Computed values

* Sb-substituted NiAl(100) (Al-terminated, one Al → Sb, site depth 2.9 Å): r2SCAN+rVV10 on rescaled rev-vdW-DF2 geometries (remark: the same calculation in rev-vdW-DF2 missed its lab check on pure metals) segregation energy relative to the equivalent site 5.7 Å below the surface (negative if this site is favored) -0.02 eV
* Ti [P6_3/mmc, no. 194], Mg_Ti at the unstable stacking fault along the 1/3[-12-10] slip path on (10-10): PBEsol on r2SCAN geometries (remark: not checked against measurements) E_seg at the site nearest the fault plane, negative for binding -0.072 eV, fault segregation energy on the r2SCAN ground-state site near the fault, not the most stable site in this method, negative means binding -0.042 eV
* Zr substituting for one Si atom at a depth of 0.6 Å in Co/Si-terminated CoSi(100): RPBE on rescaled rev-vdW-DF2 geometries (remark: the same calculation in rev-vdW-DF2 missed its lab check on pure metals) segregation energy relative to the equivalent site 4.4 Å below the surface (negative if this site is favored) -1.04 eV
* substitutional H on the Ni site 0.7 Å below the Ni-terminated δ-Ni2Si(100) surface, b < a < c, H at a side of the vacated site, vacancy formation included: BEEF-vdW on rescaled rev-vdW-DF2 geometries (remark: the same calculation in rev-vdW-DF2 missed its lab check on pure metals) segregation energy relative to the equivalent site 3.8 Å below the surface (negative if this site is favored) -1.23 eV
* Ta in place of one N atom 0.8 Å below the N-terminated ε-TaN(10-11) surface, Ta relaxes off the site: rev-vdW-DF2 (remark: this method missed its lab check on pure metals; reference state: metastable, as a structure with a displaced host atom lies over 1 eV lower) segregation energy relative to the equivalent site 4.8 Å below the surface (negative if this site is favored) -7.06 eV
* Hf [P63/mmc], W on Hf's site at the I2 stacking fault on (0001): DFT (r2SCAN) (remark: not checked against measurements; a lower structure may be missing) E_seg at the site nearest the fault plane, negative for binding -0.260 eV
* Sc substituting for one Rh atom at a depth of 1.2 Å in Rh(110): RPBE on rescaled rev-vdW-DF2 geometries (remark: the same calculation in rev-vdW-DF2 missed its lab check on pure metals; reference state: run without spin, though it may be magnetic) segregation energy relative to the equivalent site 5.2 Å below the surface (negative if this site is favored) -0.31 eV
* Co/Si-terminated CoSi2(110) with one outermost Co atom replaced by Mo: r2SCAN+rVV10 on rescaled rev-vdW-DF2 geometries (remark: the same calculation in rev-vdW-DF2 missed its lab check on pure metals; reference state: metastable, as the impurity lies lower away from the site) segregation energy relative to the equivalent site 3.8 Å below the surface (negative if this site is favored) -1.00 eV
* ZrN [Fm-3m, no. 225], substitutional W on the Zr site at the coherent (111) twin boundary with the mirror plane on the cation layer: PBEsol on r2SCAN geometries (remark: not checked against measurements; the reference site may not be converged) E_seg at the site nearest the fault plane, negative for binding -0.091 eV, fault segregation energy on the r2SCAN ground-state site near the fault, not the most stable site in this method, negative means binding 0.030 eV
* Ta [Im-3m, no. 229], Se_Ta at the (112) CTB, after a lateral shift from the ideal structure: RPBE on r2SCAN geometries (remark: not checked against measurements; the reference site may not be converged) E_seg at the site nearest the fault plane, negative for binding -0.198 eV, ΔE_seg (most favorable site near the fault, negative = segregation favored) -0.334 eV
* BP [F-43m, no. 216], Sn_P at the (111) CTB, twinned by rotation, not reflection, net charge -1: HSE06 on r2SCAN geometries (VASP) (remark: not checked against measurements; uncertain by about 0.005 eV from the potential step across the fault) dopant segregation energy at the site closest to the fault plane, taken from the side of the polar fault with the lower dopant energy, negative values meaning segregation is favored -0.159 eV